According to r2SCAN meta-GGA, CuHgSe2 [I-42d, tetragonal] has a bulk modulus B of 62 GPa.

According to r2SCAN meta-GGA, Ca2FeIrO6 (012) [P21/c, monoclinic] (remark: may be polar) has a surface formation energy of 1.37 J/m^2.

At the r2SCAN meta-GGA level, As2SSc3 [Immm, orthorhombic] shows a r.m.s. velocity on the Fermi surface of 6.78 10⁵ m/s, a plasma frequency along the a axis of 3.83 eV, an intraband plasma frequency for b-axis polarisation of 4.37 eV and a ħω_p,c of 4.21 eV.

At the r2SCAN meta-GGA level, Al2B2BaO7 [R32, rhombohedral] shows a maximum over directions of the r2SCAN lattice thermal conductivity (LTC) at room temperature of 1.68 W m-1 K-1.